[DFT-r2SCAN] SrAu2Ga3 (C2/m): volume-specific absorption cross-section σ_abs/V of a small sphere in H₂O (400–700 nm) = 19 μm²/μm³, volume-specific absorption cross-section σ_abs/V of a small sphere in H₂O (700–1350 nm) = 4.2 μm²/μm³
[DFT-r2SCAN] Ag-Zn-Ga compound Ag3ZnGa3 (P63/m, hexagonal): volume-specific absorption cross-section σ_abs/V of a small sphere in H₂O (400–700 nm) = 6.8 μm²/μm³, volume-specific absorption cross-section σ_abs/V of a small sphere in H₂O (700–1350 nm) = 1.7 μm²/μm³
[r²SCAN+U] CoPt2O6 (P-31m): volume-specific absorption cross-section σ_abs/V of a small sphere in H₂O (400–700 nm) = 7.7 μm²/μm³, volume-specific absorption cross-section σ_abs/V of a small sphere in H₂O (700–1350 nm) = 12 μm²/μm³
[DFT-r2SCAN] iron nickel copper nitride FeNi2CuN (P4/mmm, tetragonal): volume-specific absorption cross-section σ_abs/V of a small sphere in H₂O (400–700 nm) = 19 μm²/μm³, volume-specific absorption cross-section σ_abs/V of a small sphere in H₂O (700–1350 nm) = 5.5 μm²/μm³
[DFT-r2SCAN] Hf-Co-Ni compound HfCo2Ni (P4/mmm, tetragonal): volume-specific absorption cross-section σ_abs/V of a small sphere in H₂O (400–700 nm) = 9.0 μm²/μm³, volume-specific absorption cross-section σ_abs/V of a small sphere in H₂O (700–1350 nm) = 3.0 μm²/μm³
[r²SCAN+U] rubidium nickel fluoride RbNi2F6 (Fd-3m, cubic): volume-specific absorption cross-section σ_abs/V of a small sphere in H₂O (400–700 nm) = 6.1 μm²/μm³, volume-specific absorption cross-section σ_abs/V of a small sphere in H₂O (700–1350 nm) = 24 μm²/μm³
[DFT-r2SCAN] Ca2CuSn2 (C2/m): volume-specific absorption cross-section σ_abs/V of a small sphere in H₂O (400–700 nm) = 15 μm²/μm³, volume-specific absorption cross-section σ_abs/V of a small sphere in H₂O (700–1350 nm) = 5.8 μm²/μm³
[DFT-r2SCAN] Sr3Au4In2 (C2/m): volume-specific absorption cross-section σ_abs/V of a small sphere in H₂O (400–700 nm) = 28 μm²/μm³, volume-specific absorption cross-section σ_abs/V of a small sphere in H₂O (700–1350 nm) = 6.9 μm²/μm³
[DFT-r2SCAN] yttrium rhodium germanide YRh6Ge4 (P-6m2, hexagonal): volume-specific absorption cross-section σ_abs/V of a small sphere in H₂O (400–700 nm) = 14 μm²/μm³, volume-specific absorption cross-section σ_abs/V of a small sphere in H₂O (700–1350 nm) = 4.5 μm²/μm³
[DFT-r2SCAN] Cu6Zn5In (Cmmm): volume-specific absorption cross-section σ_abs/V of a small sphere in H₂O (400–700 nm) = 20 μm²/μm³, volume-specific absorption cross-section σ_abs/V of a small sphere in H₂O (700–1350 nm) = 0.92 μm²/μm³
[DFT-r2SCAN] palladium platinum indium boride Pd2Pt4In2B (I4/mmm, tetragonal): volume-specific absorption cross-section σ_abs/V of a small sphere in H₂O (400–700 nm) = 17 μm²/μm³, volume-specific absorption cross-section σ_abs/V of a small sphere in H₂O (700–1350 nm) = 3.4 μm²/μm³
[DFT-r2SCAN] Sr-Y-Ag compound SrY5Ag6 (Cmmm, orthorhombic): volume-specific absorption cross-section σ_abs/V of a small sphere in H₂O (400–700 nm) = 35 μm²/μm³, volume-specific absorption cross-section σ_abs/V of a small sphere in H₂O (700–1350 nm) = 7.1 μm²/μm³
[DFT-r2SCAN] Ta-Rh-Ir-Pd compound TaRhIrPd (Pmmm, orthorhombic): volume-specific absorption cross-section σ_abs/V of a small sphere in H₂O (400–700 nm) = 6.4 μm²/μm³, volume-specific absorption cross-section σ_abs/V of a small sphere in H₂O (700–1350 nm) = 3.2 μm²/μm³
[DFT-r2SCAN] strontium iridium oxide Sr2Ir2O7 (Fd-3m, cubic): volume-specific absorption cross-section σ_abs/V of a small sphere in H₂O (400–700 nm) = 12 μm²/μm³, volume-specific absorption cross-section σ_abs/V of a small sphere in H₂O (700–1350 nm) = 32 μm²/μm³
[DFT-r2SCAN] Y-Ni-Rh compound YNiRh2 (R-3m, rhombohedral): volume-specific absorption cross-section σ_abs/V of a small sphere in H₂O (400–700 nm) = 13 μm²/μm³, volume-specific absorption cross-section σ_abs/V of a small sphere in H₂O (700–1350 nm) = 3.1 μm²/μm³
[DFT-r2SCAN] Ca-Ni-In compound CaNi4In2 (I4/mcm, tetragonal): volume-specific absorption cross-section σ_abs/V of a small sphere in H₂O (400–700 nm) = 22 μm²/μm³, volume-specific absorption cross-section σ_abs/V of a small sphere in H₂O (700–1350 nm) = 6.1 μm²/μm³
[DFT-r2SCAN] LaRh6SiSb3 (P-6m2, hexagonal): volume-specific absorption cross-section σ_abs/V of a small sphere in H₂O (400–700 nm) = 13 μm²/μm³, volume-specific absorption cross-section σ_abs/V of a small sphere in H₂O (700–1350 nm) = 4.7 μm²/μm³
[DFT-r2SCAN] SrIr2Sn2 (I4/mmm): volume-specific absorption cross-section σ_abs/V of a small sphere in H₂O (400–700 nm) = 21 μm²/μm³, volume-specific absorption cross-section σ_abs/V of a small sphere in H₂O (700–1350 nm) = 7.8 μm²/μm³
[DFT-r2SCAN] strontium nickel silicide SrNiSi (P21/c, monoclinic): volume-specific absorption cross-section σ_abs/V of a small sphere in H₂O (400–700 nm) = 24 μm²/μm³, volume-specific absorption cross-section σ_abs/V of a small sphere in H₂O (700–1350 nm) = 6.9 μm²/μm³
[DFT-r2SCAN] Sr-Ag-Sn compound SrAgSn2 (Cmcm, orthorhombic): volume-specific absorption cross-section σ_abs/V of a small sphere in H₂O (400–700 nm) = 14 μm²/μm³, volume-specific absorption cross-section σ_abs/V of a small sphere in H₂O (700–1350 nm) = 6.1 μm²/μm³
[DFT-r2SCAN] Sr-Ir-Sn compound SrIrSn (C2/m, monoclinic): volume-specific absorption cross-section σ_abs/V of a small sphere in H₂O (400–700 nm) = 19 μm²/μm³, volume-specific absorption cross-section σ_abs/V of a small sphere in H₂O (700–1350 nm) = 5.9 μm²/μm³
[DFT-r2SCAN] Hf2TiNi2Pd2P4 (Pm, monoclinic): volume-specific absorption cross-section σ_abs/V of a small sphere in H₂O (400–700 nm) = 14 μm²/μm³, volume-specific absorption cross-section σ_abs/V of a small sphere in H₂O (700–1350 nm) = 3.8 μm²/μm³
[DFT-r2SCAN] yttrium zirconium nitride YZr4N6 (Cmcm, orthorhombic): volume-specific absorption cross-section σ_abs/V of a small sphere in H₂O (400–700 nm) = 2.9 μm²/μm³, volume-specific absorption cross-section σ_abs/V of a small sphere in H₂O (700–1350 nm) = 15 μm²/μm³
[DFT-r2SCAN] zirconium indium nitride Zr2InN (R-3m, rhombohedral): volume-specific absorption cross-section σ_abs/V of a small sphere in H₂O (400–700 nm) = 14 μm²/μm³, volume-specific absorption cross-section σ_abs/V of a small sphere in H₂O (700–1350 nm) = 4.4 μm²/μm³
[DFT-r2SCAN] Zr5AgBi3 (P63/mcm): volume-specific absorption cross-section σ_abs/V of a small sphere in H₂O (400–700 nm) = 15 μm²/μm³, volume-specific absorption cross-section σ_abs/V of a small sphere in H₂O (700–1350 nm) = 5.4 μm²/μm³
[r²SCAN+rVV10] YSc5Sb6 (C2/m): volume-specific absorption cross-section σ_abs/V of a small sphere in H₂O (400–700 nm) = 13 μm²/μm³, volume-specific absorption cross-section σ_abs/V of a small sphere in H₂O (700–1350 nm) = 4.4 μm²/μm³
[DFT-r2SCAN] lithium nickel phosphide Li2Ni12P7 (P-6, hexagonal): volume-specific absorption cross-section σ_abs/V of a small sphere in H₂O (400–700 nm) = 20 μm²/μm³, volume-specific absorption cross-section σ_abs/V of a small sphere in H₂O (700–1350 nm) = 6.2 μm²/μm³
[DFT-r2SCAN] Nb4GaGeC2 (P-6m2, hexagonal): volume-specific absorption cross-section σ_abs/V of a small sphere in H₂O (400–700 nm) = 12 μm²/μm³, volume-specific absorption cross-section σ_abs/V of a small sphere in H₂O (700–1350 nm) = 5.4 μm²/μm³
[DFT-r2SCAN] antiperovskite Ni3CuN: volume-specific absorption cross-section σ_abs/V of a small sphere in H₂O (400–700 nm) = 20 μm²/μm³, volume-specific absorption cross-section σ_abs/V of a small sphere in H₂O (700–1350 nm) = 8.1 μm²/μm³
[DFT-r2SCAN] Ta2Nb3Al (Cmmm): volume-specific absorption cross-section σ_abs/V of a small sphere in H₂O (400–700 nm) = 15 μm²/μm³, volume-specific absorption cross-section σ_abs/V of a small sphere in H₂O (700–1350 nm) = 3.8 μm²/μm³
[DFT-r2SCAN] Eu-In compound EuIn2 (P63/mmc, hexagonal): volume-specific absorption cross-section σ_abs/V of a small sphere in H₂O (400–700 nm) = 12 μm²/μm³, volume-specific absorption cross-section σ_abs/V of a small sphere in H₂O (700–1350 nm) = 2.4 μm²/μm³
[DFT-r2SCAN] TaNi9Ge2 (P4/mmm): volume-specific absorption cross-section σ_abs/V of a small sphere in H₂O (400–700 nm) = 13 μm²/μm³, volume-specific absorption cross-section σ_abs/V of a small sphere in H₂O (700–1350 nm) = 2.5 μm²/μm³